First-principles data

Calculations on dissociation of adsorbed SiHBr into SiH* and Br* on Si-terminated C54 TiSi2(111) with rev-vdW-DF2 (remark: this method missed its lab check) yield an activation barrier from the adsorbed reactant of 0.50 eV.

With r²SCAN, we obtain for P hopping between interstitial positions in CuAl2 (I4/mcm, #140) (highest saddle point on the [001] migration path, P adjacent to 5 Al and 4 Cu) a Bader charge of P of -2.08 e and a Bader volume of P of 22.8 Å³.